Simulation summary

polar orthorhombic (Pca21) HfO2 with Gd on 6.25% of the cation sites and compensating vacancies on 1.56% of the O sites, (111) film at +2% biaxial strain, one quasi-random Hf30Gd2O63 cell, uniform polarization reversal through the tetragonal structure by r2SCAN+rVV10 (remark: the tetragonal structure is no minimum here, so the path may pass by others; 4f levels left out) → volume per cation site (TS) 34.03 Å^3, theoretical Eg (at the transition state) 4.03 eV
clean monoclinic ZrO₂(1̄11) slab, C atom (bonded to 2 O, and to O and Zr of the surface) of intact adsorbed CO2, surface coverage 0.75 nm⁻² by r2SCAN+rVV10 → bond length d(C-O) 1.27 angstrom, adsorbate–surface C–O bond length 1.33 angstrom, adsorbate–surface C–Zr bond length 2.54 angstrom, z coordinate relative to the highest non-hydrogen atom of the slab without adsorbate 0.7 angstrom
α-cristobalite SiO2(101) with 4.9 single silanols per nm², band of the symmetric Mo-Cl stretch of Cl bonded to Mo (mixed with the skeletal bend at Mo bonded to two Cl and three O; torsion of OH bonded to Si; one mode per cell) at the reacting site after the step O-MoOCl3* + H2O → O-MoOCl2(OH)* + HCl (earlier: MoOCl4 binds at O-H and loses Cl as HCl), 1.6 nm² cell by DFT-PBEsol (remark: the product may have lower forms) → mean internuclear distance r of the bonds taking part in the stretch 2.366 angstrom
Ga-Zn-O in the amorphous phase (Ga:Zn at. ratio 1:1), O atom (bonded to 1 Ga and 2 Zn; 3.65 Å from the defect) at interstitial H (charge -1; as a hydroxyl; nearest metals Zn at 2.5 Å, Ga at 2.6 Å, Ga at 2.6 Å, Zn at 2.7 Å and Zn at 2.9 Å) by HSE06 on r2SCAN geometries (remark: such values missed their lab check; a learned potential made the glass; metals trap two of the electrons) → ¹⁷O quadrupolar coupling constant C_Q 5.45 MHz
bare rutile TiO₂(110), ordered monolayer of the thiol C11H24S (R-SH → RS* + H*, R = undecyl, H* on a surface anion), 3.49 molecules per square nanometre, with 2 in the computational cell by optB88-vdW on rev-vdW-DF2 geometries (remark: not checked against measurements; sensitive to the slab's thickness; protons moved, so the layer isn't quite the equation's product) → monolayer formation energy per molecule from the uncoated substrate and the vapor (negative values favorable) -2.10 eV
Ga-Zn-O in the amorphous phase (Ga:Zn at. ratio 1:5), Zn atom (bonded to 4 O at 1.96 to 2.04 Å) (the higher in coupling of 2 such), defect-free quenched configuration #5 by r2SCAN with semicore states (remark: such values missed their lab check; a learned potential made the glass) → C_Q (e²qQ/h) of ⁶⁷Zn 44.4 MHz
chlorinated m-HfO₂(1̄11) with 2.3 terminal Cl and 6.9 bridging Cl per nm², recoil ejection of HfCl from the surface, kick along the outward surface normal applied to HfCl as a unit, 5 Hf-O and 1 Hf-Cl surface bonds, Hf 2.30 Å beneath the topmost atom, 1.31 nm² supercell, T = 0 K by r2SCAN+rVV10 on r2SCAN geometries (remark: not checked against measurements) → frozen-geometry removal energy E_rem of neutral HfCl 19.95 eV
wurtzite ZnO (P63mc), Ag on Zn's site next to Ga on Zn's site, charge 0 by DFT-r2SCAN → Bader charge of one O atom 1.3 Å from the defect center -1.27 e, O Bader charge averaged over 2 atoms located 2.5 Å from the center of the defect -1.29 e, Bader charge of one O atom 2.7 Å from the defect center -1.24 e, Bader charge of one O atom 2.8 Å from the defect center -1.24 e, Bader charge of one O atom 3.4 Å from the defect center -1.29 e, Bader charge of one Zn atom 3.6 Å from the defect center 1.27 e
bare Cu(111), reaction W(CO)5* → W(CO)4* + CO* (further dissociation; following W(CO)6 → W(CO)5* + CO*; the grafted W is bonded to four Cu of the surface), 0.88 nm² cell by rev-vdW-DF2//r2SCAN+rVV10 (remark: not checked against measurements) → E_rxn 0.54 eV
single Zn atom adsorbed on a suspended 2H-WSe₂ monolayer by rev-vdW-DF2 (remark: not checked against measurements) → binding energy of the free neutral atom to the sheet (positive if bound) 0.15 eV
CH₃CH₂CH₂CH₃* → CH₃CH₂CH₂CH₂* + H* on Rh(100) by harmonic transition-state theory on RPBE//rev-vdW-DF2 (remark: the reactant is unbound in this method, so this means little) → log10(kf/s⁻¹) at 200 °C 6.0, log10(kf/s⁻¹) at 300 °C 7.1, log10(kf/s⁻¹) at 400 °C 7.8
aqueous SiF₃-OSiH₃ + HF reaction (Si–O cleavage, SiO₂ cluster model), 1 M etchant, 4 more waters treated explicitly, associative channel by ωB97M-V/SMD//B3LYP-D4 (remark: this method missed its lab check; in ωB97M-V/SMD it lies below a neighboring minimum, so is no barrier from that side) → ΔG(TS3, H transfer) vs. separated reactants at 25 °C 0.8 kJ/mol
aqueous-phase [Co(C₃H₃O₄)(H₂O)₅]2+, octahedral, singlet, ligand bound by 1 carboxyl O, protonated at carboxyl O; ligand, in any protonation state: malonate by ωB97M-V/SMD//B3LYP-D4 with no outer waters → IAO charge on Co 1.50 e, malonate ligand IAO charge -0.46 e, mean net charge per inner-sphere water molecule in the intrinsic atomic orbital basis 0.19 e, max q_IAO(H) 0.455 e
pristine (110) facet of Mo, ordered monolayer of the carboxylic acid C12H22O2 (R-COOH → RCOO* + ½ H2, R = undec-10-enyl), 3.58 molecules per square nanometre, with 1 in the computational cell by optB88-vdW on rev-vdW-DF2 geometries (remark: not checked against measurements; noisy by about 0.05 eV) → WF of the uncoated surface 4.85 eV
P63mc GaN containing 2.7×10²¹ cm⁻³ of Zr_Ga substitutional defects (6.25% of Ga sites), neutral dopants arranged periodically, fixed undoped r2SCAN cell, without spin-orbit interaction by TASK on r2SCAN geometries (remark: the same calculation in HSE06 missed its lab check; dopant states pin the Fermi level, so the carrier count is an estimate) → rigid-band blue shift of the absorption edge of the undoped host at the same electron density 1.730 eV, rigid-band electron optical effective mass of the undoped host at equal carrier density 0.487 m₀, unscreened plasma frequency ħω_p (rigid-band model of the undoped host, same electron density) 2.12 eV
4H-CSi, Cl atom occupying a C lattice site complexed with a Sc atom occupying a Si lattice site, 4H polytype, charge +1, spin 1/2, on the quasi-cubic site of C and the quasi-cubic site of Si, about Cs symmetry, nucleus: C with 4 Si at 1.87 to 1.89 Å, 3.1 Å from the atom with the most spin by DFT-HSE06 → ¹³C hyperfine tensor eigenvalue with the smallest absolute value 27.9 MHz, ¹³C hyperfine tensor eigenvalue with the second-largest absolute value 28.3 MHz, largest-magnitude principal value of the ¹³C hyperfine tensor 32.6 MHz, core-polarization contribution to the ¹³C isotropic hyperfine coupling constant -0.22 MHz